Calculated properties

When a freestanding HfO2 membrane with (011) faces and 8 cation layers, derived from the centrosymmetric Pbcn polymorph (indices in the a, b, c = 4.9, 5.7, 5.2 Å setting, adsorbate-free) is calculated with r2SCAN+rVV10 (remark: this method missed its lab check), the relative change in interlayer spacing from the bulk value for cation layers 1 and 2 (layer 1 at the surface, mean of the two faces) is -19.8 %, the relative change in interlayer spacing from the bulk value for cation layers 2 and 3 (layer 1 at the surface, mean of the two faces) is 2.2 %, the relative change in interlayer spacing from the bulk value for cation layers 3 and 4 (layer 1 at the surface, mean of the two faces) is 3.4 % and the relative change in interlayer spacing from the bulk value for cation layers 4 and 5 (layer 1 at the surface, mean of the two faces) is -4.1 %. When monoclinic (P21/c) HfO2 with Al on 12.5% of the cation sites and compensating vacancies on 3.12% of the O sites, with the dopants filling adjacent cation planes in turn, normal to the polar phase's a axis (unstrained Hf28Al4O62 supercell) is calculated with r2SCAN meta-GGA, the one third of the trace of the static dielectric tensor at fixed strain is 17.2, the lowest eigenvalue of the clamped static dielectric tensor is 14.5, the ε_2^S (static, ε_1^S ≤ ε_2^S ≤ ε_3^S, principal values) is 18.0 and the maximum principal value of the clamped static dielectric tensor (constant strain) is 19.2. We ran LAK on r2SCAN geometries on an O atom (bonded to 2 Ga and 1 Zn; 3.00 Å from the defect) at an O vacancy (charge 0; the missing O was bonded to 2 In and 1 Ga; nearest metals Ga at 1.6 Å, In at 1.7 Å, In at 2.2 Å, Zn at 3.8 Å and In at 3.9 Å) in amorphous In-Ga-Zn-O (In:Ga:Zn = 2:1:1) (remark: such values missed their lab check; a learned potential made the glass; the sign means little, as η is near 1) and found that its ¹⁷O NMR quadrupolar coupling parameter C_Q is 4.45 MHz. We ran ωB97M-V//ωB97X-D3(BJ) on the gas-phase dissociation AlMe3(PMe3)⁺ → AlMe3⁺ + PMe3 (remark: not checked against measurements) and found that its 0 K dissociation energy is 2.03 eV. We ran B2GP-PLYP-D3(BJ)//ωB97X-D3(BJ) on the gas-phase ion-pair formation e⁻ + LaI2(OH) → LaI2⁺ + OH⁻ + e⁻ (remark: not checked against measurements) and found that its thermodynamic threshold energy at 0 K is 9.49 eV. When the gas-phase dissociation TiF2(OH)2⁺ → TiF2(OH) + OH⁺ is calculated with ωB97M-V//ωB97X-D3(BJ) (remark: not checked against measurements), the 0 K dissociation energy is 5.95 eV. When a surface Ir atom (bonded to H and 9 Ir, and to Si of the adsorbate; 0.2 Å above the adsorbate-free surface's top heavy atom) beside reacted SiHMe3 (split into C3H9Si (on Ir) and H (on Ir)) on clean Ir(111) (coverage 0.98 × 10¹⁴ cm⁻²) is calculated with r2SCAN ΔSCF on r2SCAN+rVV10 geometries (remark: its lab check passed, but had no case like this; other products may be lower), the Ir 4f7/2 BE (vs. E_F, one-point calibration to experiment) is 60.42 eV, the Ir 4f7/2 binding energy shift relative to the substrate peak is -0.39 eV, the Ir 4f7/2 CLS in the initial-state approximation, relative to the substrate peak is -0.57 eV and the final-state term of ΔE_B(Ir 4f7/2) relative to the substrate peak is 0.18 eV. We ran r2SCAN meta-GGA on Ag_i migration in B1 MgO (path: the lowest for long-range travel, charge +1) (remark: a rival form or path lies close; not checked against measurements) and found that its diffusion barrier at -1.5% volume change under isotropic (hydrostatic) strain is 0.087 eV, its diffusion barrier at +1.5% volume change under isotropic (hydrostatic) strain is 0.087 eV, its migration energy at -2% biaxial strain in the (001) plane for the most favorable orientation is 0.054 eV, its activation energy for migration in the most favorable orientation, uniaxially stressed along [110] to -1% strain is 0.064 eV and its activation energy for migration in the most favorable orientation, uniaxially stressed along [110] to +1% strain is 0.029 eV. We ran detailed balance with unit sticking on r2SCAN+rVV10//rev-vdW-DF2 on SiH3Br* on Mo(110) (remark: the same calculation in rev-vdW-DF2 missed its lab check on binding energies; some starts fell apart, so it may be short-lived) and found that its log₁₀ of the desorption rate coefficient in s⁻¹ at 200 °C is -14.2, its log₁₀ of the desorption rate coefficient in s⁻¹ at 300 °C is -8.9 and its log₁₀ of the desorption rate coefficient in s⁻¹ at 400 °C is -5.1. We ran r2SCAN-D4//ωB97X-D3(BJ) on the dissociation of LaOBr into LaBr and O in the gas phase (remark: not checked against measurements; a ground state's spin is unsure) and found that its bond dissociation energy D_0 is 7.68 eV. When one Kr atom in a-SiBCN (8 at.% H, Si28B24N54C8H10 supercell) (most stable location in one simulation box, center-to-nearest-atom distance in undisturbed glass: 2.6 Å, shortest contact: Kr···H 2.64 Å) is calculated with rev-vdW-DF2 on r2SCAN+rVV10 geometries (remark: not checked against measurements; the glass is a bond-switching model), the solution energy E_sol (gas-phase reference, negative = bound) is 0.04 eV. When an N atom (bonded to 3 Si at 1.69 to 2.14 Å; 2.7 Å from the defect's centre; 3.4 Å into the amorphous Si3N4 from the interface at the Ga face (0001) of GaN) at an N vacancy (charge -1; 3.7 Å into the amorphous Si3N4 from the interface at the Ga face (0001) of GaN) in a stack of Si3N4/GaN (polar faces) is calculated with HSE06 hybrid DFT (remark: one small model of the interface; includes a wider rearrangement of the stack; atoms move off their sites), the ground-state IAO charge of N is -1.10 e. When a pair of neutral Pt atoms in vacuum (zero of energy at infinitely separated atoms, lowest electronic state obtained) is calculated with scalar-relativistic CCSD(T) (remark: not checked against measurements; lacks spin-orbit coupling, which matters here), the E_int at R = 2 Å is -1.249 eV and the E_int at R = 2.2 Å is -2.907 eV. When Co_i in α-Al2O3 (spin magnetic moments of 0 and 1 μB in charge states +3 and +2, respectively, metastable in charge state +2) is calculated with r2SCAN meta-GGA (remark: this method missed its lab check), the (3+/2+) thermodynamic transition level above the valence band edge is 1.76 eV and the (3+/2+) thermodynamic transition level below the conduction band edge is 5.39 eV. When the reaction Cu(cod)* + O* → Cu* + cyclo[CH(O)CH2CH2CHCHCH2CH2CH]* on Cu(111) (cod: 1,5-cyclooctadiene) is calculated with harmonic transition-state theory on RPBE//rev-vdW-DF2 (remark: the saddle is only one stage's, and another may be higher; the barrier may be too low, as DFT didn't follow the whole path; DFT didn't follow the whole path), the lg(k_f/s⁻¹) at 200 °C, site-normalised, unit coverages is -5.5, the lg(k_f/s⁻¹) at 300 °C, site-normalised, unit coverages is -2.5, the lg(k_f/s⁻¹) at 400 °C, site-normalised, unit coverages is -0.4 and the base-10 logarithm of the per-site reverse rate constant in s⁻¹ at 300 °C and unit coverages is 6.4. We ran HSE06-D3(BJ)//r2SCAN+rVV10 on the etch step (*Si)2(*SiH)SiH + Br2(g) → (*Si)2(*SiH)SiBr + HBr(g) (Br2 replacing H) on dimer-reconstructed Si(100)-(2×1) surface with each dimer atom capped by one H (1.18 nm² supercell) (remark: r2SCAN+rVV10 missed its lab check on barriers; a lower path may exist; a spin crossing wasn't calculated; a structure isn't fully relaxed; its electronic state is in doubt; other bonds change too; the saddle covers only part of the step) and found that its activation barrier from an intermediate is 1.69 eV, its saddle-point energy relative to the separated reactants is 0.58 eV and its backward barrier from the adsorbed product state is 2.86 eV. We ran r2SCAN meta-GGA on a H_i-O_i pair in quartz (SiO2) (space group P3221, No. 154) (charge -1, C1 symmetry, local vibrational mode: the only one, mainly a stretch of O-H) and found that its 1D anharmonic fundamental frequency along this mode is 3693 cm^-1, its anharmonic first-overtone frequency is 7229 cm^-1, its anharmonic fundamental frequency with H replaced by D is 2717 cm^-1, its anharmonicity-corrected H/D isotopic wavenumber ratio is 1.359 and its (ν_anh − ν_harm)/ν_harm is -4.0 %. When CH3N(CH)CH2CN(CH3)CH3(a) → CH3N(CH)CH2CN(CH2)CH3(a) + H(a) on the Co(0001) facet is calculated with rev-vdW-DF2, the length of the breaking C-H bond in the transition state is 1.49 angstrom, the transition-state imaginary-mode wavenumber with immobile slab atoms, sign dropped is 995 cm^-1, the net QTAIM charge on the adsorbate in the transition state is -0.91 e and the ZPE(TS) − ZPE(reactant state) is -0.17 eV. We ran LAK on r2SCAN geometries on an In atom (bonded to 6 O at 2.07 to 2.38 Å) in a-InGaZnO4 (non-defective cell, melt-quench realization 8) (remark: such values missed their lab check, which had only other elements; a learned potential made the glass) and found that its ¹¹⁵In quadrupolar coupling constant C_Q is -247 MHz. When H interstitial near the amorphous HfO2/amorphous Al2O3 interface (1.9 Å deep in the amorphous Al2O3 measured from interface #2, number of bonds: 1 to O for charge +1 e, 2 to Hf for charge -1 e) is calculated with HSE06 hybrid DFT (remark: one site in one model; a metastable level; the H stays a proton, with its electrons on the stack's own atoms; its depth differs with its charge; this method missed its lab check; includes rebonding), the vertical charge transition level above the VBM of amorphous HfO2 (charge 0 → -1) is 5.36 eV, the reorganisation energy released in charge state -1 after vertical charge transition from 0 is 2.90 eV, the vertical charge transition level above the VBM of amorphous HfO2 (charge -1 → 0) is 0.13 eV, the reorganisation energy released in charge state 0 after vertical charge transition from -1 is 2.33 eV and the configuration-coordinate difference ΔQ between the 0 and -1 charge states is 13.6 amu^½ Å. When the gas-phase dissociation Ru(iPrCp)⁺ → Ru + iPrCp⁺ (rearranged) is calculated with ωB97M-V//ωB97X-D3(BJ) (remark: not checked against measurements; an atom's spin-orbit lowering may be too small), the 0 K dissociation energy is 4.86 eV. When the wet-etch reaction in which aqueous OH⁻ breaks the Si-Si bond of silicon modeled as a SiH2(SiH3)-SiH3 cluster (3 extra explicit H2O, [etchant] = 1 M, associative pathway) is calculated with ωB97M-V/SMD//B3LYP-D4 (remark: this method missed its lab check), the gas-phase electronic contribution to ΔG‡ at 25 °C is -77.2 kJ mol⁻¹, the continuum solvation correction ΔΔG_solv to the free-energy barrier at 25 °C is 68.4 kJ mol⁻¹, the zero-point vibrational energy (ZPVE) contribution to the Gibbs energy of activation at 25 °C is 11.3 kJ mol⁻¹, the thermal enthalpy part of the Gibbs energy barrier at 25 °C is -1.0 kJ mol⁻¹ and the −TΔS contribution to ΔG‡ at 25 °C is 52.5 kJ mol⁻¹. We ran LC-ωPBE + transition-state theory with a kT/h prefactor on an O3≡Si• dangling bond near the SiO2/Si0.5Ge0.5(001) interface, with the Si0.5Ge0.5 pseudomorphically strained to Si (3.6 Å into the amorphous SiO2 from interface 2, total charge 0, reaction: Si• + HF → Si-F + H) (remark: one path at one site in one model; the released atom ends up bonded, not free; not checked against measurements) and found that its log10(k_f/s⁻¹) with zero-point energy correction at 125 °C is 1.4 and its log10(k_f/s⁻¹) with zero-point energy correction at 400 °C is 6.3. When an adlayer of OH on Si-terminated NiSi2(111) (1.15 nm² cell) is calculated with optB88-vdW//rev-vdW-DF2 (remark: not checked against measurements), the E_f per adsorbate at 0.9 nm⁻² (average, referenced to H2O(g) and H2(g)) is -1.21 eV, the E_f per adsorbate at 3.5 nm⁻² (average, referenced to H2O(g) and H2(g)) is -1.21 eV, the E_f per adsorbate at 5.2 nm⁻² (average, referenced to H2O(g) and H2(g)) is -1.17 eV and the E_f per adsorbate at 7.8 nm⁻² (average, referenced to H2O(g) and H2(g)) is -1.12 eV.